{"formula": "La-Pd-Ni compound LaPdNi4", "sg": "Cmmm", "xc": "DFT-PBEsol", "magnetic moment per atom [μ_B/atom]": 0.2}